Calculated properties

rev-vdW-DF2 run on SnMoSe4 (P-6m2, #187), at 6 GPa finished: total DOS at the Fermi energy = 0.336 states/eV per atom
PBE+D3(BJ)+SOC run on Au7Ag (Pmmm, #47), -0.75% uniaxial strain along [001] finished: total DOS at the Fermi energy = 0.304 states/eV per atom